Calculated properties

BaSrPd2Pb6 [Amm2] by LDA (remark: doubtful: it includes the strain energy of another functional's geometry) -> mixing energy relative to SrPdPb3 and BaPdPb3 in the I4mm structure 0.094 meV per atom